DFT results

the reaction CHCHCCHCHCHC* → CCHCHCHC* + C2H2* on Rh(100) by rev-vdW-DF2 → C-C distance in the transition state (breaking bond) 2.00 Å, magnitude of the transition state's imaginary frequency (rigid slab) 455 cm-1, net Bader charge on the adsorbate in the transition state -0.90 e, zero-point correction to the forward barrier -0.08 eV
CHCCH* dissociation into CHC* and CH* on the Hf/N-terminated HfN(100) surface by rev-vdW-DF2 (remark: the saddle is mainly another motion than the bond's breaking) → C-C distance in the transition state (breaking bond) 2.66 Å, magnitude of the transition state's imaginary frequency (rigid slab) 22 cm-1, net Bader charge on the adsorbate in the transition state -1.79 e, zero-point correction to the forward barrier -0.10 eV
CH2CCHC(a) → CH2C(a) + CHC(a) on oxygen-precovered iridium (111) at 3.9 O nm⁻², simulation cell of 1.03 nm² in the surface plane by rev-vdW-DF2 → C-C distance in the transition state (breaking bond) 2.09 Å, magnitude of the transition state's imaginary frequency (rigid slab) 450 cm-1, net Bader charge on the adsorbate in the transition state -0.58 e, zero-point correction to the forward barrier -0.11 eV
CHCC* dissociating to CH* + C2* on Al/Cu-terminated η2 CuAl(001) in the b < c < a axis convention by rev-vdW-DF2 (remark: the surface itself rearranges; a much lower path may exist) → C-C distance in the transition state (breaking bond) 1.93 Å, magnitude of the transition state's imaginary frequency (rigid slab) 244 cm-1, net Bader charge on the adsorbate in the transition state -3.14 e, zero-point correction to the forward barrier -0.10 eV
CH3C(C)CH* dissociation into CH3CC* and CH* on the Al/Ru-terminated RuAl(110) surface by rev-vdW-DF2 → C-C distance in the transition state (breaking bond) 1.96 Å, magnitude of the transition state's imaginary frequency (rigid slab) 348 cm-1, net Bader charge on the adsorbate in the transition state -1.48 e, zero-point correction to the forward barrier -0.08 eV
reaction cyclo[C(CH2)CCHCHCH]* → cyclo[CCCHCHCH]* + CH2* on Si-terminated ZrSi2(021) (axes c < a < b) by rev-vdW-DF2 (remark: the barrier may be far too high, as the path may not begin at the reactant's lowest pose) → C-C distance in the transition state (breaking bond) 2.15 Å, magnitude of the transition state's imaginary frequency (rigid slab) 316 cm-1, net Bader charge on the adsorbate in the transition state -2.57 e, zero-point correction to the forward barrier -0.14 eV